DFT results

Formula; Case; Method; Remark; Vertical level above valence band of bixbyite In2O3 (charge -1 to -2) [eV]; E_relax after vertical transition (-1 → -2) [eV]; ΔQ between the relaxed geometries of charge states -1 and -2 [amu^½ Å]
interstitial O near the interface of amorphous Al2O3 on bixbyite In2O3(001); 0.0 Å into the amorphous Al2O3 from interface 2, bonded to 2 Al + 1 O at charge +2, bonded to 4 In at charge -2; HSE06; "one site in one model; a metastable level; the defect moves or rebonds away from this site; its depth differs with its charge; this method missed its lab check; includes rebonding"; 3.63; 1.51; 21.4